Computed values

When Si2H6 on the Si-terminated tetragonal MoSi2(112) surface at an initial Cl coverage of 4.8 atoms/nm² (periodic surface cell of 1.24 square nanometres) is calculated with RPBE//rev-vdW-DF2 (remark: the same calculation in rev-vdW-DF2 missed its lab check on clean surfaces), the adsorption energy (negative if bound) is 0.53 eV and the change in adsorption energy from the clean surface (positive if weaker) is 0.32 eV.
We ran HISS on In on Hf's site near the interface of amorphous HfO2 on amorphous InGa3Zn2O8 (0.4 Å into the amorphous HfO2 from interface 1, at a site bonded to 6 O) (remark: one site in one model; a metastable level in HSE06; the same calculation in HSE06 missed its lab check) and found that its transition level above valence band of amorphous InGa3Zn2O8 (0/-1) is 1.89 eV.
When a single interstitial In atom in a-Zr2Al2O7 (total charge +3, E_F halfway between the band edges, sample mean over cells with the metal at each cell's lowest-energy site) is calculated with PBEsol on r2SCAN geometries (remark: not checked against measurements; a learned potential made the glass), the solution energy (against bulk In) is 0.67 eV and the solution energy (against a free In atom) is -2.05 eV.
When an O atom (bonded to 3 In; 3.58 Å from the defect) at an O vacancy with one H 2.8 Å away (charge -1; as H on metal; the missing O was bonded to 4 In; the metals nearest to the vacant site are In at 1.8 Å, In at 2.1 Å, In at 2.1 Å, In at 2.6 Å and In at 3.7 Å) in amorphous In2O3 is calculated with HSE06 on r2SCAN geometries (remark: such values missed their lab check; a learned potential made the glass; it may ionize in a larger cell; metals trap two of the electrons, and in HSE06 such forms are almost never as stable as charge +1), the quadrupole coupling C_Q of ¹⁷O is 6.03 MHz.
We ran HSE06 on r2SCAN geometries on an O atom (bonded to 4 In; to 3 In without the defect; 3.47 Å from the defect) at an O vacancy with one H 3.7 Å away (charge -1; as H on metal; the missing O was bonded to 2 In and 2 Zn; the metals nearest to the vacant site are Zn at 1.8 Å, In at 2.0 Å, Zn at 2.3 Å, In at 2.7 Å and In at 3.4 Å) in amorphous In-Ga-Zn-O (In:Ga:Zn = 5:1:6) (remark: such values missed their lab check; a learned potential made the glass; it may ionize in a larger cell; metals trap two of the electrons, and in HSE06 such forms are almost never as stable as charge +1) and found that its quadrupole coupling C_Q of ¹⁷O is 2.94 MHz.
We ran binary-encounter-Bethe (BEB) theory on G0W0 levels//ωB97X-D3(BJ) on gaseous InPhCl2 (name: dichloro(phenyl)indium) (remark: not checked against measurements) and found that its total electron-impact ionization cross section at 70 eV is 24.4 Å², its total electron-impact ionization cross section at 100 eV is 23.6 Å², its total electron-impact ionization cross section at 200 eV is 18.7 Å², its total electron-impact ionization cross section at 500 eV is 11.0 Å² and its total electron-impact ionization cross section at 1000 eV is 6.72 Å².
When the reaction Si-O + HCl → Si-Cl + H-O of one molecule with one Si-O bond in densified amorphous SiO2 (at one 1.62 Å bond picked as typical, with the attacked Si bonded to 4 O, and the leaving O to 2 Si at an angle of 137° to the bond, with the molecule beside it, before it reacts) is calculated with r2SCAN+rVV10 (remark: the glass is a bond-switching model), the distance from the attacked Si to the leaving O is 1.62 Å, the distance from the attacked Si to the molecule's Cl is 5.07 Å, the distance from the molecule's Cl to the transferred H is 1.33 Å and the distance from the leaving O to the transferred H is 4.51 Å.
When Zn on Al's site next to Zr on Al's site in alpha-Al2O3 in R-3c (charge +1, spin 1/2, about C1 symmetry, nucleus: Zn with 5 O at 1.88 to 2.23 Å, part of the defect, 2.41 Å from the atom with the most spin) is calculated with DFT-HSE06, the quadrupole coupling eQVzz/h of ⁶⁷Zn is 31.7 MHz, the field-gradient asymmetry η is 0.39, the net spin on the atom (in its Voronoi cell) is 0.021 electrons, the net s spin on the atom (in its PAW sphere) is -0.004 electrons, the net p spin on the atom (in its PAW sphere) is -0.005 electrons and the net d spin on the atom (in its PAW sphere) is 0.029 electrons.
When an As atom (bonded to 3 H, and to Hf of the surface) of intact adsorbed AsH3 on monoclinic HfO2(001) hydroxylated to 7.6 bridged OH groups/nm² (surface coverage 0.95 nm⁻²) is calculated with r2SCAN+rVV10, the bond length As-H is 1.51 Å, the bond length As-Hf (to the surface) is 3.06 Å and the height above the adsorbate-free surface's top heavy atom is 1.6 Å.
When the B_C-Be_C complex in cubic C in Fd-3m (charge 0, spin 1/2, about Cs symmetry, nucleus: C with 4 C at 1.50 to 1.55 Å, 1.5 Å from the atom with the most spin, mean of 2 alike) is calculated with DFT-HSE06 (remark: probably depends on the cell's size), the isotropic ¹³C hyperfine coupling a is -7.44 MHz, the axial ¹³C hyperfine coupling b (A∥ = a + 2b) is 2.89 MHz, the net spin on the atom (in its Voronoi cell) is 0.012 electrons, the net s spin on the atom (in its PAW sphere) is -0.001 electrons and the net p spin on the atom (in its PAW sphere) is 0.007 electrons.
When gaseous GaHCl (name: chlorohydridogallium) is calculated with binary-encounter-Bethe (BEB) theory on G0W0 levels//ωB97X-D3(BJ) (remark: not checked against measurements), the total electron-impact ionization cross section at 70 eV is 7.24 Å², the total electron-impact ionization cross section at 100 eV is 6.92 Å², the total electron-impact ionization cross section at 200 eV is 5.51 Å², the total electron-impact ionization cross section at 500 eV is 3.40 Å² and the total electron-impact ionization cross section at 1000 eV is 2.14 Å².
When N diffusion along the (21-31) twin boundary in hcp Ru is calculated with RPBE (remark: the same calculation in r2SCAN missed its lab check), the energy of the substitutional N above the most stable state of N there is 1.15 eV and the energy of the interstitial N above the most stable state of N there is 0.00 eV.
We ran DFT-r2SCAN on N_O + F near the interface of amorphous HfO2 on amorphous In2O3 (0.6 angstroms inside the In2O3 (amorphous) from interface 1) (remark: one site in one model; one charge is only metastable; the glass itself may hold the carrier; includes a wider rearrangement of the stack; its depth differs with its charge; the same calculation in HSE06 missed its lab check) and found that its transition level above valence band of amorphous In2O3 (+2/+1) is 1.33 eV, its transition level above valence band of amorphous In2O3 (+1/0) is 1.32 eV and its transition level above valence band of amorphous In2O3 (0/-1) is 1.46 eV.
When H-adsorbed rutile SnO2(110), 4.7 H nm⁻², from the bare surface (in-plane supercell area: 1.29 nm2) is calculated with r2SCAN+rVV10 (remark: a rebuilt layer, which a real surface needn't reach; electrons probably enter the slab's conduction band, so it's sensitive to the cell and method; sensitive to the slab's thickness), the mean Bader charge (added H bonded to 1 O) is 0.59 e and the mean H-O bond length (added H bonded to 1 O) is 0.969 Å.
When the Ag_Zn-V_Zn complex in zincite (ZnO) (total spin moment of 2 μB in the +1 charge state and 1 μB in the 0 charge state) is calculated with DFT-HSE06 (remark: the spin is unsure; such energies were too low in their lab check), the vertical emission energy if radiative (electron capture at charge +1) is 1.54 eV and the vertical photoionization energy (hole release from charge +1) is 1.00 eV.
When the reaction SiF4(g) → SiF3* + F* (dissociative adsorption) at the two atoms of one dimer (bare Si and bare Si) on 3C-SiC(001) (2×1), H-covered apart from the site (1.52 nm² simulation cell) is calculated with transition-state theory on r2SCAN+rVV10 (remark: this method missed its lab check on barriers), the log10 of the rate of crossing the barrier in s⁻¹ (from the gas at 1 Torr, per free site, 1100 °C) is 2.7, the log10 of the rate of crossing the barrier in s⁻¹ (from the gas at 1 Torr, per free site, 1350 °C) is 2.7 and the log10 of the rate of crossing the barrier in s⁻¹ (from the gas at 1 Torr, per free site, 1600 °C) is 2.8.